DFT results

[LAK on r2SCAN geometries] amorphous InGaZnO4, Ga atom (bonded to 4 O; 3.22 Å from the defect) at interstitial H (charge -1; as a hydroxyl; nearest metals Ga at 2.4 Å, Ga at 2.5 Å, Zn at 2.8 Å, Ga at 2.9 Å and Ga at 3.1 Å) (remark: such values missed their lab check; a learned potential made the glass; metals trap two of the electrons, and in HSE06 such forms are almost never as stable as charge +1): quadrupole coupling C_Q of ⁷¹Ga = 10.5 MHz